Computed values

We ran PBEsol with a finer k-mesh on r2SCAN+rVV10 geometries on a shorted capacitor of wurtzite Al0.67Sc0.33N (0001) between Mo(110) electrodes (8 cation planes thick, ordered alloy with zigzag chains of the rarer cation, bcc Mo strained to fit the film, single domain, with 1/3 O added for each outermost cation at its top interface, polarized away from the top interface) (remark: the same calculation in HSE06 missed its lab check; an interface reacted) and found that its electron barrier (interface that the polarization points away from) is 1.12 eV, its electron barrier (interface that the polarization points toward) is 1.14 eV, its hole barrier (interface that the polarization points away from) is 1.70 eV and its hole barrier (interface that the polarization points toward) is 1.69 eV. When a shorted capacitor of polar (Pca21) Hf0.5Zr0.5O2 (001) on Ti-ended TiN(111) and under Nb-ended NbN(111) (8 cation planes thick, ordered alloy, rock-salt TiN and rock-salt NbN strained to fit the film, abrupt single-domain model, polarization counted from cubic fluorite, polarized toward the top interface) is calculated with spin-polarized r2SCAN+rVV10 on geometries relaxed without spin (remark: the same calculation in HSE06 missed its lab check; an electrode reconstructed; electrons in the film probably pin an interface's barrier), the electron barrier (interface that the polarization points away from) is 0.82 eV, the electron barrier (interface that the polarization points toward) is 0.33 eV, the hole barrier (interface that the polarization points away from) is 3.77 eV and the hole barrier (interface that the polarization points toward) is 4.26 eV. When a short-circuited HfN(111)/Ga0.67Sc0.33N(0001)/HfN(111) capacitor with a wurtzite film and Hf-terminated electrodes (film thickness 8 cation layers, ordered zigzag chains of the minor cation, B1-HfN constrained to the film's in-plane lattice, one domain) is calculated with r2SCAN+rVV10 (remark: the same calculation in HSE06 missed its lab check; an interface reacted; sensitive to the k-mesh), the electron barrier (interface that the polarization points away from) is 1.40 eV, the electron barrier (interface that the polarization points toward) is 1.11 eV, the hole barrier (interface that the polarization points away from) is 2.04 eV and the hole barrier (interface that the polarization points toward) is 2.32 eV. When a tetragonal P4mm KNbO3(001) slab between two VN(001) contacts held at the same potential (16 cation planes thick, ending in NbO2 below and KO above, rock-salt VN strained to fit the film, started as one domain, polarized toward the top interface, polarity named as it started) is calculated with LDA on r2SCAN+rVV10 geometries (remark: the same calculation in HSE06 missed its lab check; the film split into two opposed domains, so its polarization and field are only means; carriers spilled into the film in r2SCAN+rVV10, so barriers and fields reflect a pinned band edge, not the interface; rough, as the potential in the film isn't linear), the electron barrier (interface that the polarization points away from) is -0.37 eV, the electron barrier (interface that the polarization points toward) is -0.72 eV, the hole barrier (interface that the polarization points away from) is 1.83 eV and the hole barrier (interface that the polarization points toward) is 2.18 eV. We ran spin-polarized r2SCAN+rVV10 on geometries relaxed without spin on a shorted capacitor of tetragonal (P4mm) PbZr0.5Ti0.5O3 (001) between Cr(001) electrodes (17 cation planes thick, ending in PbO, ordered alloy, bcc Cr strained to fit the film, abrupt single-domain model) (remark: the same calculation in HSE06 missed its lab check; sensitive to spin; a band edge is near the Fermi level in r2SCAN+rVV10, so carriers may spill into the film; electrons in the film probably pin an interface's barrier) and found that its electron barrier (interface that the polarization points away from) is 0.24 eV, its electron barrier (interface that the polarization points toward) is 0.40 eV, its hole barrier (interface that the polarization points away from) is 2.56 eV and its hole barrier (interface that the polarization points toward) is 2.41 eV. We ran RPBE on r2SCAN+rVV10 geometries on a short-circuited metal-ferroelectric-metal capacitor with (001)-oriented Pca21 Hf0.5Zr0.5O2 and RuAl(110) electrodes (8 cation planes thick, ordered alloy, CsCl-type RuAl strained to fit the film, abrupt single-domain model, polarization counted from cubic fluorite, with 1/2 O removed and 1/2 F added for each outermost cation at its top interface, polarized toward the top interface) (remark: the same calculation in HSE06 missed its lab check) and found that its electron barrier (interface that the polarization points away from) is 1.49 eV, its electron barrier (interface that the polarization points toward) is 2.04 eV, its hole barrier (interface that the polarization points away from) is 2.67 eV and its hole barrier (interface that the polarization points toward) is 2.12 eV. We ran PBEsol on r2SCAN+rVV10 geometries on a shorted capacitor of wurtzite Zn0.67Mg0.33O (0001) between W-ended WN(0001) electrodes (8 cation planes thick, ordered alloy with zigzag chains of the rarer cation, NiAs-type WN strained to fit the film, single domain) (remark: the same calculation in HSE06 missed its lab check; an interface reacted; carriers spilled into the film in r2SCAN+rVV10, so barriers and fields reflect a pinned band edge, not the interface) and found that its electron barrier (interface that the polarization points away from) is -0.69 eV, its electron barrier (interface that the polarization points toward) is -0.85 eV, its hole barrier (interface that the polarization points away from) is 2.31 eV and its hole barrier (interface that the polarization points toward) is 2.47 eV. When a shorted capacitor of polar (Pca21) Hf0.5Zr0.5O2 (001) between W(110) electrodes (8 cation planes thick, ordered alloy, bcc W strained to fit the film, abrupt single-domain model, polarization counted from cubic fluorite, with Sr in place of all the outermost cations and 1 O removed for each outermost cation at its top interface, polarized away from the top interface) is calculated with LDA on r2SCAN+rVV10 geometries (remark: the same calculation in HSE06 missed its lab check), the electron barrier (interface that the polarization points away from) is 0.75 eV, the electron barrier (interface that the polarization points toward) is 1.73 eV, the hole barrier (interface that the polarization points away from) is 3.25 eV and the hole barrier (interface that the polarization points toward) is 2.27 eV. We ran TASK on r2SCAN+rVV10 geometries on a polar Pca2_1 HfO2(001) slab between the Ti faces of two TiN(111) electrodes shorted together (8 cation planes thick, rock-salt TiN strained to fit the film, abrupt single-domain model, polarization counted from cubic fluorite, with 1/2 O removed for each outermost cation at its top interface, polarized away from the top interface) (remark: the same calculation in HSE06 missed its lab check) and found that its electron barrier (interface that the polarization points away from) is 1.66 eV, its electron barrier (interface that the polarization points toward) is 1.63 eV, its hole barrier (interface that the polarization points away from) is 4.18 eV and its hole barrier (interface that the polarization points toward) is 4.21 eV. We ran RPBE on r2SCAN+rVV10 geometries on a shorted capacitor of polar (Pca21) Hf0.5Zr0.5O2 (111) between Pt(111) electrodes (6 cation planes thick, ordered alloy, fcc Pt strained to fit the film, abrupt single-domain model, polarization counted from cubic fluorite, with Ta in place of all the outermost cations and 1/2 O added for each outermost cation at its top interface, polarized away from the top interface) (remark: the same calculation in HSE06 missed its lab check; an electrode reconstructed) and found that its electron barrier (interface that the polarization points away from) is 1.60 eV, its electron barrier (interface that the polarization points toward) is 2.11 eV, its hole barrier (interface that the polarization points away from) is 2.50 eV and its hole barrier (interface that the polarization points toward) is 1.98 eV. When a metal-ferroelectric-metal stack of (111)-oriented Pca2_1 ZrO2 and Au(111) electrodes at zero bias (sharp-interface monodomain model, 6 cation planes, fcc Au strained to the film's in-plane cell, cubic fluorite reference for P) is calculated with r2SCAN+rVV10 (remark: the same calculation in HSE06 missed its lab check; the electrode is strained by up to 6.8%; an electrode reconstructed), the electron barrier (interface that the polarization points away from) is 2.17 eV, the electron barrier (interface that the polarization points toward) is 1.86 eV, the hole barrier (interface that the polarization points away from) is 2.25 eV and the hole barrier (interface that the polarization points toward) is 2.56 eV. We ran RPBE on r2SCAN+rVV10 geometries on a short-circuited TiN(111)/AlN(0001)/TiN(111) capacitor with a wurtzite film and Ti-terminated electrodes (8 cation planes thick, rock-salt TiN strained to fit the film, abrupt single-domain model, with 2/3 N added for each outermost cation at its top interface, polarized toward the top interface) (remark: the same calculation in HSE06 missed its lab check) and found that its electron barrier (interface that the polarization points away from) is 1.85 eV, its electron barrier (interface that the polarization points toward) is 2.63 eV, its hole barrier (interface that the polarization points away from) is 2.51 eV and its hole barrier (interface that the polarization points toward) is 1.73 eV. We ran PBEsol on r2SCAN+rVV10 geometries on a short-circuited TiN(111)/Al0.67Sc0.33N(0001)/TiN(111) capacitor with a wurtzite film and Ti-terminated electrodes (8 cation planes thick, ordered alloy with zigzag chains of the rarer cation, rock-salt TiN strained to fit the film, abrupt single-domain model, with 1/3 H added for each outermost cation at its top interface, polarized toward the top interface) (remark: the same calculation in HSE06 missed its lab check; the electrode is strained by up to 5.6%) and found that its electron barrier (interface that the polarization points away from) is 0.54 eV, its electron barrier (interface that the polarization points toward) is 1.24 eV, its hole barrier (interface that the polarization points away from) is 2.35 eV and its hole barrier (interface that the polarization points toward) is 1.65 eV. We ran r2SCAN+rVV10 on a tetragonal P4mm BaTiO3(001) slab between two VN(001) contacts held at the same potential (16 cation planes thick, ending in TiO2 below and BaO above, rock-salt VN strained to fit the film, abrupt single-domain model, polarized away from the top interface) (remark: the same calculation in HSE06 missed its lab check; carriers spilled into the film in r2SCAN+rVV10, so barriers and fields reflect a pinned band edge, not the interface) and found that its electron barrier (interface that the polarization points away from) is -0.41 eV, its electron barrier (interface that the polarization points toward) is -0.08 eV, its hole barrier (interface that the polarization points away from) is 2.64 eV and its hole barrier (interface that the polarization points toward) is 2.31 eV. We ran PBEsol with a finer k-mesh on r2SCAN+rVV10 geometries on an IrAl(001)/PbZr0.5Ti0.5O3(001)/IrAl(001) capacitor (P4mm film, Ir-terminated electrodes) under short-circuit boundary conditions (17 cation planes thick, ending in (Zr,Ti)O2, ordered alloy, CsCl-type IrAl strained to fit the film, abrupt single-domain model) (remark: the same calculation in HSE06 missed its lab check; the electrode is strained by up to 5.7%; sensitive to the k-mesh; carriers spilled into the film in r2SCAN+rVV10, so barriers and fields reflect a pinned band edge, not the interface) and found that its electron barrier (interface that the polarization points away from) is 1.06 eV, its electron barrier (interface that the polarization points toward) is -0.22 eV, its hole barrier (interface that the polarization points away from) is 1.36 eV and its hole barrier (interface that the polarization points toward) is 2.63 eV. We ran PBEsol on r2SCAN+rVV10 geometries on an MFM capacitor at V = 0 (film: Pca21 HfO2 (001), both electrodes: W (110)) (8 cation planes thick, bcc W strained to fit the film, abrupt single-domain model, polarization counted from cubic fluorite, with 1/2 O added and 1/2 H added for each outermost cation at its top interface, polarized away from the top interface) (remark: the same calculation in HSE06 missed its lab check) and found that its electron barrier (interface that the polarization points away from) is 1.74 eV, its electron barrier (interface that the polarization points toward) is 2.06 eV, its hole barrier (interface that the polarization points away from) is 2.64 eV and its hole barrier (interface that the polarization points toward) is 2.33 eV.